Calculated properties

At the HSE06 level, a neutral gallium vacancy defect (site 1 of 2) in AlGa2In4P7 (No. 8) (42 atoms/cell) shows a calculated widest gap near the Fermi level of 1.771 eV and a calculated gap between filled and empty levels of 0.000 eV.
At the PBEsol level, a neutral Ru-on-Bi antisite (site 1 of 2) in NaRuBi2O6 (R3) (30-atom cell) shows a density of states within about 0.4 eV of the Fermi level of 0.534 states/eV per atom.
According to r²SCAN, a selenium substitutional on tellurium (site 2 of 4) in Hg3Cd3S2Te4 (No. 6) (substitution level 1/8) has a substitution energy of -0.2 eV.
At the r²SCAN level, a neutral phosphorus self-interstitial in RhPO5 (No. 15) (28 atoms/cell) shows a spin polarisation near the Fermi level of -9.69 %, a net spin moment of the cell of 1 μB and a largest spin moment on one atom of 0.505 μB.